Simulation summary

[HSE06@PBE] PbZrO3 (I4/m): theoretical lowest direct band-gap energy E_dir = 3.527 eV
[revPBE] MgZn5S6 (P3m1): theoretical lowest direct band-gap energy E_dir = 2.126 eV